Calculated properties

[CCSD(T)//ωB97X-D3(BJ)] gas-phase electron-impact dissociative ionization Co(SiH3)(CO)3 + e⁻ → SiH3⁺ + Co(CO)3 + 2e⁻ (remark: not checked against measurements; some of this molecule's thresholds have a large triples correction; spin-contaminated): thermochemical onset at 0 K = 10.79 eV
[r²SCAN+rVV10] amorphous La2Si2O7, reaction Si-O + HCl → Si-Cl + H-O of one molecule with one Si-O bond, at one 1.66 Å bond picked as typical, with the attacked Si bonded to 4 O, and the leaving O to 2 Si at an angle of 118° to the bond, in the product (remark: a learned potential made the glass; other bonds change too; the molecule splits at another bond first): net charge on the attacked Si by Bader partitioning = 3.14 e, Bader charge q(O) of the leaving atom = -1.50 e, q_Bader(Cl of the molecule) = -0.77 e, q_Bader(transferred H) = 0.68 e
[rev-vdW-DF2] elementary step *N2H4 → 2 *NH2 on Ru(10-15) in the presence of 8.9 preadsorbed NH species per nm², 1.35 nm² surface supercell (remark: this method missed its lab check on clean surfaces' barriers; the layer rearranges into a higher form than its reference, and a lower one may exist): forward activation barrier from the adsorbed reactant = 0.60 eV, transition-state energy relative to the separately adsorbed products = 2.82 eV, transition-state energy relative to that on the clean surface, both referenced to the gas phase = 1.27 eV
[r²SCAN] β-Ga2O3 (space group C2/m), S on O's site next to a vacancy of Ga, on the Ga site with 4 O neighbours at a mean 1.84 Å and the O site with 4 Ga neighbours at a mean 2.01 Å, net spin 1 μB at charge +2 and 0 μB at charge +1, in a metastable form at charge +2 and +1 (remark: it has rearranged away from the named sites; one charge is never the lowest (negative U); the same atoms are lower as another defect; such barriers missed their lab check, and real ones can be far lower): classical electron capture barrier at charge +2 from the configuration coordinate diagram = 0.17 eV, Marcus barrier for conduction-band electron capture by the +2 charge state = 0.26 eV
[r²SCAN+rVV10] a shorted capacitor of polar (Pca21) ZrO2 (001) between Ti-ended TiN(111) electrodes, 8 cation planes thick, rock-salt TiN strained to fit the film, abrupt single-domain model, polarization counted from cubic fluorite, with 1/2 N added for each outermost cation at its top interface, polarized away from the top interface (remark: the same calculation in HSE06 missed its lab check; a band edge is near the Fermi level in r2SCAN+rVV10, so carriers may spill into the film; electrons in the film probably pin an interface's barrier): conduction-band offset from the electrode Fermi level (P away from the interface) = 0.93 eV, EC − EF at the interface that the polarisation points towards = 0.26 eV, depth of the valence-band maximum below the electrode Fermi level (P away from the interface) = 3.50 eV, hole SBH at the interface on the head side of the polarization vector = 4.17 eV
[r²SCAN-D4/SMD//B3LYP-D4 with 12 explicit outer waters] aqueous half-reaction [Cu(C5H7O2)2(H2O)] + e⁻ ⇌ [Cu(C5H7O2)2]⁻ + H2O, ligand, in any protonation state: acetylacetonate (remark: the method's mean absolute error on like measurements is 0.30 V): standard redox potential (vs. SHE) = -0.59 V
[r²SCAN] amorphous gallium-zinc oxide (1:1 Ga:Zn), O atom (bonded to 3 Ga; 3.01 Å from the defect) at interstitial H (charge -1; as a hydroxyl; nearest metals Zn at 2.6 Å, Ga at 2.6 Å, Zn at 2.7 Å, Zn at 2.8 Å and Ga at 2.9 Å) (remark: not checked against measurements; a learned potential made the glass; metals trap two of the electrons; without the cell's charged background, about 0.2 eV higher per unit of positive charge; with the core hole its sign may differ): initial-state oxygen 1s core-electron binding energy minus its mean value in the film without defects = -0.21 eV, O 1s binding energy shift in the initial-state approximation, relative to the same atom without the defect = -0.25 eV
[HSE06 (relaxed in HSE06)] an O vacancy in amorphous Sn-Zn oxide (Sn:Zn = 1:2), mean over sites (remark: a learned potential made the glass; not checked against measurements): smallest single-jump barrier for the vacancy to move, charge +2 = 0.51 eV
[LAK on r²SCAN geometries] amorphous mixed oxide of indium, gallium and zinc in the atomic proportions 2:3:1, O atom (neighbours Ga at 1.89 Å (which has 5 O), Zn at 2.11 Å (4 O), In at 2.11 Å (4 O), Zn at 2.13 Å (4 O); 3.5 Å from the defect) at an O vacancy holding one H (charge 0; as H on metal; the missing O was bonded to 1 In, 1 Ga and 1 Zn; nearest metals Ga at 1.9 Å, Zn at 2.0 Å, In at 2.1 Å, In at 3.2 Å and In at 3.2 Å) (remark: not checked against measurements; a learned potential made the glass; it may ionize in a larger cell; this form is never the stable one in HSE06): isotropic component of the ¹⁷O hyperfine tensor = -38.5 MHz, principal ¹⁷O hyperfine coupling constant of smallest magnitude = -29.2 MHz, ¹⁷O HFC tensor principal value of intermediate magnitude = -29.3 MHz, principal value of A(¹⁷O) with the largest magnitude = -56.9 MHz
[ωB97M-V//r²SCAN+rVV10] hydroxylated bixbyite Y2O3(111), with 3.1 bridging OH per nm², reaction O-H* + TiCl4 → O-TiCl3* + HCl (first ligand exchange), 1.94 nm² cell (remark: r2SCAN+rVV10 missed its lab check on barriers; a lower path may exist; other bonds change too): overall activation energy, largest rise from any state to a later one, with desorption included = 1.11 eV
[ωB97M-V/SMD//B3LYP-D4 with 12 explicit outer waters plus a DLPNO-CCSD(T) correction found without them] aqueous conversion of [WO4]²⁻ to [WO3(C6H5O3)(OH)]²⁻ by uptake of one neutral C6H6O3 molecule, ligand, in any protonation state: maltolate (remark: not checked against measurements, and ωB97M-V/SMD's mean absolute error on binding constants is 2.5 log units): common logarithm of the reaction equilibrium constant at 25 °C = 2.7
[DD-RSH-CAM] CuAu-ordered AlGaAs2, aluminum-site rhenium, alloy with ordered site occupancies: lowest stable charge state = -1 e
[RPBE//rev-vdW-DF2] the reaction Al(CH3)2Cl* → Al(CH3)2* + Cl* on Al-terminated θ-CuAl2(001) precovered with 3.8 (Cp) per nm², 1.83 nm² cell (remark: the barrier may be far too high, as the path may not begin at the reactant's lowest pose; the surface itself rearranges; the layer rearranges into a higher form than its reference, and a lower one may exist; the search may have missed a lower arrangement of the layer; any barrier to entering the layer is left out; only an estimate, as no saddle converged): apparent activation energy relative to the gas-phase reactant = 1.01 eV
[harmonic transition-state theory on optB88-vdW//rev-vdW-DF2] reaction HfCpNCl* → HfCpN* + Cl* on Hf/N-terminated HfN(100) (remark: the same calculation in rev-vdW-DF2 missed its lab check on barriers): log₁₀ of the forward rate constant kf (s⁻¹) at 200 °C = 4.6, log₁₀ of the forward rate constant kf (s⁻¹) at 300 °C = 6.0, log₁₀ of the forward rate constant kf (s⁻¹) at 400 °C = 7.0, common logarithm of the rate constant of the back reaction in s⁻¹ per site, at 300 °C and unit coverages = 8.0
[LAK on r²SCAN geometries] amorphous In-Ga oxide (In:Ga = 1:5), O atom (bonded to 2 Ga; 3.91 Å from the defect) at an O vacancy holding one H (charge -1; as H on metal; the missing O was bonded to 1 In and 2 Ga; nearest metals Ga at 1.3 Å, Ga at 1.8 Å, In at 2.4 Å, Ga at 3.1 Å and Ga at 3.6 Å) (remark: such values missed their lab check; a learned potential made the glass; the structure isn't a minimum in HSE06; it may ionize in a larger cell; metals trap two of the electrons, and in HSE06 such forms are almost never as stable as charge +1): ¹⁷O quadrupolar coupling constant C_Q = 5.00 MHz
[r²SCAN on r²SCAN+rVV10 geometries] free-standing (010) slab of polar orthorhombic (Pca21) HfO2 with 2 cation layers, polarization along c, fluorine substituted for oxygen 2:1 on both surfaces, 2 O replaced per surface per 26 Å² cell (remark: not checked against measurements; the bare film is only metastable; it may have no barrier to the lower form; only metastable): reaction energy ΔEr of the pristine film with HF, releasing H2O, per O replaced by 2 F (negative if favourable) = -2.424 eV